Task: estimate the HSE06 result for a (001) slab of barium platinum boride (BaPt₄B₄) (I4/m) (film 5.3 angstroms in thickness).
Answer: workfunction 4.10 eV

Q: What does mBEEF give for the (110) intermetallic Mg₄ZrAg₅ surface (P4/mmm) (film 4.5 angstroms in thickness)?
A: The workfunction is 3.78 eV.

Q: What does HSE06 give for the (101̄1) intermetallic AgSnBi surface (R3̄m) (film 11.5 angstroms in thickness)?
A: The workfunction is 4.42 eV.

Task: estimate the r²SCAN+D3(BJ)-ATM result for the point defect Cl_S in a sheet of Mo₂SSe₂Te (1 in every 6 substituted) (remark: doubtful).
Answer: workfunction 4.11 eV

Q: What does MS-PBEl give for the (100) intermetallic MgRh₂Zn₂ surface (P4/mbm) (film 13.8 angstroms in thickness)?
A: The workfunction is 4.19 eV.

Q: What does r2SCAN give for the (110) intermetallic MgYPdAg surface (F4̄3m) (film 21.6 angstroms in thickness)?
A: The workfunction is 3.35 eV.

Task: estimate the v2-sregTM result for the (010) surface of HfZr3Nb (P-1) (14.0 Å film).
Answer: workfunction 3.85 eV

Task: estimate the r2SCAN result for a (101̄0) slab of calcium tantalum nitride (CaTaN₂) (R3̄m) (film 5.4 angstroms in thickness).
Answer: workfunction 3.74 eV

Task: estimate the BLYP result for the (100) intermetallic Ir₂Co surface (C2/m) (film 9.3 angstroms in thickness).
Answer: workfunction 4.54 eV

Q: What does LDA give for a (010) slab of strontium palladium germanide (Sr₂PdGe₂) (C2/m) (film 6.6 angstroms in thickness)?
A: The workfunction is 2.95 eV.

Q: What does vdW-DF-C09 give for the (11-20) surface of Co2Ag2Cu (R3m) (8.0 Å film)?
A: The workfunction is 4.12 eV.

Q: What does PBEsol give for the (110) intermetallic Hf₂TaIr surface (P4/mmm) (film 6.9 angstroms in thickness)?
A: The workfunction is 4.35 eV.

Task: estimate the r²SCAN+D3(BJ) result for a sheet of HfTaS2Se2 (C2/m) (2 layers) (remark: doubtful).
Answer: workfunction 5.07 eV

Task: estimate the BEEF-vdW result for the (110) surface of Hf2NbGa (P4/mmm) (9.7 Å film).
Answer: workfunction 4.51 eV

Q: What does r2SCAN give for the (010) Sc₆PAs₅ surface (C2/m) (film 5.7 angstroms in thickness)?
A: The workfunction is 4.34 eV.

Task: estimate the r2SCAN result for the (001) intermetallic Y₆Ru₅Ag surface (Immm) (film 14.3 angstroms in thickness).
Answer: workfunction 3.64 eV

Q: What does HSE06 give for the (110) intermetallic Rh₃Ni surface (Pmmm) (film 6.5 angstroms in thickness) (remark: doubtful)?
A: The workfunction is 4.89 eV.

Q: What does PBEsol give for a neutral Bi vacancy (next to 2 S and 4 Te) in a sheet of Bi2Sb2STe5 (20-atom cell) (remark: doubtful: the cell, or its vacuum, may be too small for this result)?
A: The workfunction is 5.08 eV.

Task: estimate the rev-vdW-DF2 result for the (110) intermetallic SrMg₄ surface (I4/m) (film 20.3 angstroms in thickness).
Answer: workfunction 3.92 eV

Q: What does PBEsol give for the (112̄0) intermetallic ScAgGa surface (P6₃/mmc) (film 8.9 angstroms in thickness)?
A: The workfunction is 4.26 eV.

Task: estimate the HISS result for the (010) intermetallic Sc₆Ir₅Pt surface (Cmmm) (film 13.3 angstroms in thickness).
Answer: workfunction 4.01 eV

Q: What does PBEsol give for the (110) surface of InSn (I41/amd) (5.1 Å film)?
A: The workfunction is 4.17 eV.

Q: What does LAK give for the point defect Te_Br in a sheet of lutetium oxybromide (LuOBr) (25% Te substitution) (remark: doubtful)?
A: The workfunction is 5.99 eV.

Task: estimate the LDA result for a (110) slab of titanium zinc germanide (Ti₂ZnGe₃) (Amm2) (film 7.7 angstroms in thickness).
Answer: workfunction 4.35 eV